Compound & Symmetry & System & Method & Remark & Result \\
\hline
tetragonal AgZn$_2$GaS$_4$ & I$\bar{4}$2m & - & r²SCAN & - & powder SHG coefficient 10.6 pm/V; maximum second-order NLO coefficient d for co-polarized fundamental and SH waves 14.4 pm/V; Miller coefficient 0.093 pm/V \\
rhombohedral Co$_3$Sn$_2$S$_2$ & R$\bar{3}$m & - & r²SCAN & - & vibrational Helmholtz free energy at 50 K 39 meV/atom; vibrational Helmholtz free energy at 100 K 36 meV/atom; vibrational Helmholtz free energy at 200 K 20 meV/atom; vibrational Helmholtz free energy at 298 K -6 meV/atom; vibrational Helmholtz free energy at 600 K -126 meV/atom; vibrational Helmholtz free energy at 1000 K -345 meV/atom \\
monoclinic ZrTi$_2$Ni$_2$Pd$_2$As$_4$ & Pm & free carriers (electrons) & r2SCAN with spin–orbit coupling & The undoped crystal's own electrons and holes change the coefficient by 10 μV/K or more up to 10²¹ per cm³ at 300 K, up to 10²¹ at 600 K and up to 10²¹ at 900 K, and the second set's often at heavier doping and lower temperature too. Those values, of which some even have their sign reversed, hang on the overlap, and on giving electrons and holes the same relaxation time. r2SCAN can close a real gap. HSE06 gives these bands no gap & highest power factor normalised by the relaxation time at 300 K 8.1 ×10¹⁰ W/(m K² s); highest power factor normalised by the relaxation time at 600 K 6.6 ×10¹⁰ W/(m K² s); highest power factor normalised by the relaxation time at 900 K 2.3 ×10¹⁰ W/(m K² s) \\
monoclinic RbUO$_3$Cl & P2$_1$/m & - & r²SCAN & - & average phonon frequency of the Rb atoms 73 1/cm; average phonon frequency of the U atoms 146 1/cm; average phonon frequency of the O atoms 397 1/cm; average phonon frequency of the Cl atoms 138 1/cm \\
tetragonal Rb$_3$TiF$_7$ & P4/mbm & free carriers (electrons) & HSE06 with spin–orbit coupling & The electrons are so heavy that they may hop rather than move in bands, which the calculation assumes & highest power factor normalised by the relaxation time at 300 K 1.3 ×10¹⁰ W/(m K² s); highest power factor normalised by the relaxation time at 600 K 0.83 ×10¹⁰ W/(m K² s); highest power factor normalised by the relaxation time at 900 K 0.59 ×10¹⁰ W/(m K² s) \\
rhombohedral LaMg$_3$Sb$_3$ & R$\bar{3}$ & hole carriers & HSE06 with spin–orbit coupling & - & Seebeck coefficient at 300 K and a carrier concentration of 1e+18 cm⁻³ 347 uV/K; Seebeck coefficient at 300 K and a carrier concentration of 1e+19 cm⁻³ 169 uV/K; Seebeck coefficient at 300 K and a carrier concentration of 1e+20 cm⁻³ 70 uV/K \\
trigonal Ba$_3$MgSi$_2$O$_8$ & P$\bar{3}$ & - & HSE06 & - & ε$_{inf}$ 3.18; refractive index n 1.78; birefringence Δn 0.017; reflectance R (hν < E$_g$) 0.079; electronic polarizability 20.0 Å³ per formula unit \\
monoclinic Sr$_2$YBiO$_6$ & P2$_1$/c & for T = 600 K & r²SCAN & - & third-order force as a percentage of the second-order force for classical thermal displacements 22; four-phonon scattering as a percentage of all scattering of heat-carrying phonons 19; coherence contribution to lattice thermal conductivity in percent 28 \\
orthorhombic zinc germanium nitride & Pna2$_1$ & - & r²SCAN & - & highest polar LO phonon frequency 822 1/cm \\
LaMo3(BO3)4 & R32 & - & r2SCAN+U and HSE06 & - & static dielectric constant ε$_0$ 11.6 \\
orthorhombic NdNiSn & Pnma & - & r²SCAN & - & unscreened plasma frequency 2.8 eV; v$_F$,rms 0.29 ×10⁶ m/s; ω$_{log}$ 11 meV; α²F(ω)/ω-weighted RMS phonon energy 13 meV; product λ⟨ω²⟩ of electron-phonon coupling strength and mean-square phonon energy 91 meV²; energy below which phonons contribute 50% of the EPC constant λ 12 meV \\
Mg5CoO6 & C2/m & at 600 K & r2SCAN+U & - & phonon frequency below which 50% of the heat is carried for a grain size of 100 nm 162 1/cm; phonon frequency below which 90% of the heat is carried for a grain size of 100 nm 424 1/cm \\
rhombohedral BaMn$_2$(PO$_4$)$_2$ & R$\bar{3}$ & - & r2SCAN+U & - & minimum P–O interatomic distance 1.51 Å; minimum Mn–O interatomic distance 2.14 Å; minimum Ba–O interatomic distance 2.92 Å \\
hexagonal WTeSe & P$\bar{6}$m2 & - & r2SCAN+rVV10 & - & root-mean-square displacement of tungsten along the c axis at 298 K 0.066 Å; W RMS displacement ⊥ c at 298 K 0.073 Å; root-mean-square displacement of tellurium along the c axis at 298 K 0.074 Å; Te RMS displacement ⊥ c at 298 K 0.076 Å; root-mean-square displacement of selenium along the c axis at 298 K 0.072 Å; Se RMS displacement ⊥ c at 298 K 0.078 Å \\
Ba4TeSeS2 & P2/m & - & r2SCAN+rVV10 & - & root mean square displacement (RMSD) of Se along the crystallographic a axis at 298 K 0.111 Å; root-mean-square displacement of selenium atoms along b at 298 K 0.108 Å; root-mean-square displacement of selenium along the c axis at 298 K 0.110 Å; root mean square displacement (RMSD) of S along the crystallographic a axis at 298 K 0.110 Å; root-mean-square displacement of sulfur atoms along b at 298 K 0.107 Å; root-mean-square displacement of sulfur along the c axis at 298 K 0.110 Å \\
kieserite (MgSO$_4$·H$_2$O) & - & - & r²SCAN & - & frequency of the strongest IR mode 3308 1/cm; intensity of the strongest IR band 2419 km/mol; total integrated IR intensity 7499 km/mol; highest polar LO phonon frequency 3393 1/cm \\
chalcopyrite CuBSe2 & I-42d & electrons & PBEsol on HSE06 bands with spin–orbit coupling & - & drift mobility at 300 K 750 cm² V⁻¹ s⁻¹; weighted mobility μ$_w$ at 300 K 200 cm² V⁻¹ s⁻¹; diffusivity D (T = 300 K) 19 cm²/s; transport relaxation time τ at 300 K 180 fs; percent of resistivity from LA and TA phonons (rounded to the nearest 5%) 25; transport effective mass at 300 K 0.41 m₀ \\
celestine (SrSO4) & Pnma & holes & r2SCAN with spin–orbit coupling & - & Seebeck coefficient at 300 K and a carrier concentration of 1e+18 cm⁻³ 722 uV/K; Seebeck coefficient at 300 K and a carrier concentration of 1e+19 cm⁻³ 524 uV/K; Seebeck coefficient at 300 K and a carrier concentration of 1e+20 cm⁻³ 327 uV/K; Seebeck coefficient at 300 K and a carrier concentration of 1e+21 cm⁻³ 141 uV/K \\
C3H8CaNO7P & P21 & - & r2SCAN+rVV10 and r2SCAN & - & electron polaron coupling constant α 6.41; Fröhlich polaron coupling constant for holes 12.5; averaged LO-phonon energy E$_{LO}$ 57 meV \\
Nb4CoNi & I422 & - & r²SCAN & - & single-axis rms displacement u$_{rms}$ (Nb, 298 K) 0.072 Å; single-axis rms displacement u$_{rms}$ (Co, 298 K) 0.070 Å; single-axis rms displacement u$_{rms}$ (Ni, 298 K) 0.068 Å \\
monoclinic Ag$_2$Cu$_2$TeO$_6$ & C2/m & for T = 300 K & r²SCAN & - & lattice thermal conductivity along the a axis 4.2 W/m·K; lattice contribution to the b-axis thermal conductivity 6.7 W/m·K; LTC along the c-axis 6.4 W/m·K \\
SrHCl & P4/nmm & - & r²SCAN & - & highest polar LO phonon frequency 1075 1/cm \\
AlSiP & P3m1 & electrons & r2SCAN with spin–orbit coupling & - & highest power factor normalised by the relaxation time at 300 K 12 ×10¹⁰ W/(m K² s); highest power factor normalised by the relaxation time at 600 K 39 ×10¹⁰ W/(m K² s); highest power factor normalised by the relaxation time at 900 K 79 ×10¹⁰ W/(m K² s) \\
MnV(P2O7)2 & P1 & - & r2SCAN+U and HSE06 & signs depend on the cell's orientation & piezoelectric strain coefficient d$_{31}$ -1.3 pC/N; piezoelectric strain coefficient d$_{32}$ -0.4 pC/N; piezoelectric strain coefficient d$_{33}$ -0.1 pC/N; piezoelectric strain coefficient d$_{34}$ -0.5 pC/N; piezoelectric strain coefficient d$_{35}$ 1.8 pC/N; piezoelectric strain coefficient d$_{36}$ 0.5 pC/N \\